Computed values

1. Al<sub>4</sub>AsSb<sub>3</sub> in #38: PBEsol+D3 mean electron mass 0.13 m_e
2. Zn<sub>4</sub>TeSe<sub>3</sub> in #215: PBE calculated smallest direct gap 0.975 eV
3. MoW<sub>2</sub>Ta in #216: PET-OMat-S (machine-learned potential) longitudinal speed of sound in a polycrystal 4.963 km/s, transverse speed of sound in a polycrystal 2.547 km/s, elastic Debye temperature 333.9 K
4. Mo2SSe3 in P2/m: r2SCAN+D3(BJ) shortest distance from Se to its first shell of neighbours 2.519 Å, longest distance from Se to its first shell of neighbours 2.534 Å
5. LiHV<sub>2</sub>O<sub>6</sub> in #146: AM05 calculated band gap 2.16 eV
6. MoBiCrSb<sub>3</sub> in #6, -1.2% uniaxial strain along [100]: PBEsol net moment 0.51 μB/atom
7. GeTeSe<sub>4</sub> in #65: PBEsol longest distance from Ge to its first shell of neighbours 2.617 Å
8. HfZr3C4 in C2/m, +3% biaxial strain in the (010) plane, other dimensions held: PBE mean distance to the nearest neighbour 2.378 Å, shortest distance from Zr to its first shell of neighbours 2.383 Å, longest distance from Zr to its first shell of neighbours 2.432 Å